Simulation summary

Formula	Method	Remark	Harmonic free energy of adsorption at 10 Pa (200 °C) [eV]	Harmonic free energy of adsorption at 10 Pa (300 °C) [eV]	Harmonic free energy of adsorption at 10 Pa (400 °C) [eV]
Si-terminated C54-TiSi2(111) surface with adsorbed cyclo[CH(SiI3)CHCHCHCH]	rev-vdW-DF2	this method missed its lab check on binding energies	0.60	0.92	1.24
Zn adatom on Cu(111)	rev-vdW-DF2	this method missed its lab check on binding energies	-0.15	0.04	0.24